Computed values

crystal & space group & system & method & remark & result \\
\hline
Zr5C3N2 & C2/m & - & r²SCAN+SOC & - & density of states within about 0.4 eV of the Fermi energy 0.225 states/eV per atom \\
RbKMn2F6 & I-42m & - & PBEsol+DMFT & not the ground state & largest screened d-shell local moment in the paramagnetic phase 4.909 μB; largest instantaneous d-electron local moment 4.918 μB \\
Sc10TaGe5 (scandium tantalum germanide) & Amm2 & far pair & LAK & - & density of states within about 0.4 eV of the Fermi energy 0.682 states/eV per atom \\
intermetallic ZrCoZnIn & F-43m & neutral Zn on the Zr site, 32-atom cell, from the pure elements & PBEsol & - & energy of formation 2.04 eV \\
intermetallic MgZrZn2 & Fm-3m & (110)-oriented surface, 6.9 Å film & PBEsol & - & work function Φ 4.47 eV \\
intermetallic Ca2CdBi2 & Cmc21 & (100)-oriented surface, 9.5 Å film & HSE06 & - & theoretical Eg (direct) 0.685 eV \\
high-pressure clinoenstatite (MgSiO3) & C2/c & B substituting for Si, 1 in 8 & SevenNet-l3i5 (machine-learned potential) & - & ΔE_sub 3.64 eV \\
8H-SiC & - & Fe substitutional on Si (site 1 of 4), 3.12% Fe & PBEsol+DMFT & - & largest screened d-shell local moment in the paramagnetic phase 0.108 μB; largest instantaneous d-electron local moment 1.520 μB \\
Ga2Al10AsP7Sb4 & Cm & - & PBEsol & - & crystal density 3.521 g/cm3; ⟨dNN⟩ 2.437 angstrom; unit-cell parameter a 40.51 angstrom; lattice constant b 4.039 angstrom; cell length c 6.952 angstrom; conventional unit-cell parameter β 99.86 degrees \\
ZrNb2CN2 & P-3m1 & - & optB86b-vdW & - & density of states within about 0.4 eV of the Fermi energy 0.393 states/eV per atom \\
CoNiAuCuN & Pmmm & - & r²SCAN & - & crystal density 11.40 g/cm3; ⟨dNN⟩ 2.064 angstrom; average distance from Ni to its 2 nearest neighbors 1.913 angstrom; average distance from Co to its 2 nearest neighbors 1.868 angstrom \\
ScSe (scandium selenide) & P63/mmc & (11-20)-oriented surface, 3.7 Å film & vdW-DF-cx & - & density of states within about 0.4 eV of the Fermi energy 0.749 states/eV per atom \\
intermetallic Y2Rh3Sn5 & Cmc21 & Cd substitutional on Sn (site 2 of 5), 5% Cd & rev-vdW-DF2 & - & density of states within about 0.4 eV of the Fermi energy 0.465 states/eV per atom \\
ordered Ta0.625Nb0.375N & Amm2 & - & LDA & doubtful: it includes the strain energy of another functional's geometry & mixing enthalpy with respect to P63/mmc NbN and P63/mmc TaN -3.664 meV/atom \\
intermetallic AgAu5Cu & Imm2 & - & PET-OMat-S (machine-learned potential) & - & isotropic shear modulus μ (Hill approximation) 16.45 GPa; polycrystalline Young's modulus (Hill) 47.30 GPa; highest Γ-point phonon frequency of the simulation cell 148.4 cm-1; Poisson's ratio (Voigt–Reuss–Hill average) 0.438; polycrystalline longitudinal elastic wave velocity vl 3.047 km/s; transverse acoustic velocity vT in polycrystalline form 1.013 km/s \\
intermetallic TaCoNi & I4mm & - & PBEsol & - & mean atomic volume 12.7 Å³/atom \\